Simulation summary

At the r2SCAN+rVV10 with HSE06 band edges level, a HfW2(111)/Ag2SeO4(001) Schottky contact (remark: this method failed a lab check: a barrier's change between two metals on one substrate) shows a barrier height ΦBn of 0.34 eV and a barrier height ΦBp of 1.70 eV.
According to r2SCAN+rVV10, YSe(100) on top of InSb(100) has a smallest cross-interface atomic separation of 2.99 Å and an interface dipole (ID) of -1.54 eV.
At the r2SCAN+rVV10 with HSE06 band edges level, Re(0001) in contact with ScPO4(100) shows a barrier height ΦBn of 2.17 eV.
At the r2SCAN+rVV10 with HSE06 band edges level, a ZrNi3(10-10)/MgMoO4(110) Schottky contact (remark: this method failed a lab check: a barrier's change between two metals on one substrate) shows a barrier height ΦBn of 1.02 eV and a barrier height ΦBp of 4.09 eV.